PBEsol run on Rh2Co3 [I4/mmm] finished: polycrystalline transverse sound velocity = 3.459 km/s, Debye temperature from elastic constants = 504.3 K
HISS run on Mo2GaC MAX phase, (10-10) slab, d_slab = 13.1 Å finished: E_vac − E_F = 3.99 eV
PBEsol run on PdAg2F5 [C2/c], (100) surface, 10.0 Å film finished: mean NN distance = 2.079 angstrom, film thickness (nucleus to nucleus) = 7.889 angstrom, minimum distance between any two atoms = 1.954 angstrom
r2SCAN run on Sr5V4O15 [P-3m1] finished: m_e* = 1.05 m_e